First-principles data

Crystal & Method & Remark & Energy barrier for the surface reaction from the adsorbed initial state [eV] \\
\hline
reaction C2* → 2 C* on Sc/Si-terminated ScSi(010) (axes c < a < b) & r2SCAN+rVV10//rev-vdW-DF2 & the same calculation in rev-vdW-DF2 missed its lab check & 2.66 \\